First-principles data

ordered TiS0.5SeTe0.5 in P3m1, #156
functional: r²SCAN+rVV10
density of electronic states g(E) within roughly 0.2 eV on either side of the Fermi level: 0.316 states/eV per atom

LaZn3Si in I4mm, #107, in the LaZn3Al lattice
functional: HSE06
density of electronic states g(E) within roughly 0.2 eV on either side of the Fermi level: 0.256 states/eV per atom

LiZrSe2 in P-3m1, #164, +1.5% uniaxial deformation along [0001], cell otherwise fixed
functional: HSEsol
density of electronic states g(E) within roughly 0.2 eV on either side of the Fermi level: 0.345 states/eV per atom
average electron speed at the Fermi level: 6.053 10⁵ m/s
total energy per atom referenced to zero strain: 1.341 meV atom⁻¹
tension-positive uniaxial stress: 1.407 GPa

LaAuZn3 in I4mm, #107, in the SrAuZn3 lattice
functional: optB86b-vdW
density of electronic states g(E) within roughly 0.2 eV on either side of the Fermi level: 0.740 states/eV per atom

PbNbO3 in Pm-3m, #221
functional: r2SCAN
density of electronic states g(E) within roughly 0.2 eV on either side of the Fermi level: 0.396 states/eV per atom
polycrystalline shear modulus in the Voigt-Reuss-Hill approximation: 35.20 GPa
Young's modulus E in the Hill approximation: 99.59 GPa
C11: 336.5 GPa
C12: 124.2 GPa
C44: 13.05 GPa

Pd2AuZn3 in P4/mmm, at 10 GPa
functional: PBEsol+SOC
density of electronic states g(E) within roughly 0.2 eV on either side of the Fermi level: 0.285 states/eV per atom

FePtNi in I4mm, #107
functional: PBEsol
density of electronic states g(E) within roughly 0.2 eV on either side of the Fermi level: 0.784 states/eV per atom
average electron speed at the Fermi level: 4.100 10⁵ m/s
electron spin polarization in an energy window around EF: -45.14 %
largest atomic spin magnetic moment: 2.800 μB

Sc3CoIn2 in P4/mmm, #123
functional: r2SCAN
density of electronic states g(E) within roughly 0.2 eV on either side of the Fermi level: 0.332 states/eV per atom
electron spin polarization in an energy window around EF: 6.68 %
largest atomic spin magnetic moment: 1.568 μB

Zn3Al in C2/m, #12, (010) in-plane biaxial strain of -1%
functional: r2SCAN
density of electronic states g(E) within roughly 0.2 eV on either side of the Fermi level: 0.260 states/eV per atom
average electron speed at the Fermi level: 14.06 10⁵ m/s

AgBPbO4 in I-4, #82
functional: MS-PBEl
density of electronic states g(E) within roughly 0.2 eV on either side of the Fermi level: 0.286 states/eV per atom

CaPd2P4 in I4/mmm, #139, in the BaPd2P4 lattice
functional: r2SCAN
density of electronic states g(E) within roughly 0.2 eV on either side of the Fermi level: 0.252 states/eV per atom

VRh in P2/m, #10
functional: optB88-vdW
density of electronic states g(E) within roughly 0.2 eV on either side of the Fermi level: 0.762 states/eV per atom

AgCuCdPbSe4 in I-4
functional: r²SCAN+SOC
density of electronic states g(E) within roughly 0.2 eV on either side of the Fermi level: 0.184 states/eV per atom

LaAuPd2 in R3m
functional: PBEsol
density of electronic states g(E) within roughly 0.2 eV on either side of the Fermi level: 0.514 states/eV per atom
average electron speed at the Fermi level: 4.721 10⁵ m/s
polycrystalline shear modulus in the Voigt-Reuss-Hill approximation: 22.17 GPa
Young's modulus E in the Hill approximation: 61.69 GPa
C11: 166.1 GPa
C12: 88.48 GPa

SnGe5C2 in Cmm2, at 6 GPa
functional: PBEsol
density of electronic states g(E) within roughly 0.2 eV on either side of the Fermi level: 0.219 states/eV per atom

Si3C in P63mc, on the lattice of Ge3C
functional: LDA
density of electronic states g(E) within roughly 0.2 eV on either side of the Fermi level: 0.155 states/eV per atom

TaTi2SiC4 in P3m1, #156
functional: HSE06
density of electronic states g(E) within roughly 0.2 eV on either side of the Fermi level: 0.246 states/eV per atom

LaPt4Pd in F-43m, #216
functional: vdW-DF2
density of electronic states g(E) within roughly 0.2 eV on either side of the Fermi level: 0.543 states/eV per atom

Ti5Ru in Cmmm, #65, [100] axis strained uniaxially by +1%
functional: r²SCAN+SOC
density of electronic states g(E) within roughly 0.2 eV on either side of the Fermi level: 1.118 states/eV per atom
total energy per atom referenced to zero strain: 0.913 meV atom⁻¹
tension-positive uniaxial stress: 1.819 GPa

WMo2 in P-1, #2, (010) in-plane biaxial strain of -3%
functional: r2SCAN
density of electronic states g(E) within roughly 0.2 eV on either side of the Fermi level: 0.522 states/eV per atom
total energy per atom referenced to zero strain: 46.30 meV atom⁻¹
mean in-plane stress (negative in compression): -16.07 GPa

AuSi in Pnma, #62
functional: r2SCAN
density of electronic states g(E) within roughly 0.2 eV on either side of the Fermi level: 0.419 states/eV per atom

delta′-niobium(III) nitride in P6_3/mmc, #194, (11-20) in-plane biaxial strain of +0.5%
functional: r2SCAN
density of electronic states g(E) within roughly 0.2 eV on either side of the Fermi level: 0.184 states/eV per atom
average electron speed at the Fermi level: 4.382 10⁵ m/s
total energy per atom referenced to zero strain: 1.141 meV atom⁻¹
mean in-plane stress (negative in compression): 3.350 GPa

Ag3H2F in Immm, #71, P = 1.5 GPa
functional: HSEsol+SOC
density of electronic states g(E) within roughly 0.2 eV on either side of the Fermi level: 0.045 states/eV per atom

TiNbPt6 in P4/mmm
functional: vdW-DF-C09
density of electronic states g(E) within roughly 0.2 eV on either side of the Fermi level: 1.083 states/eV per atom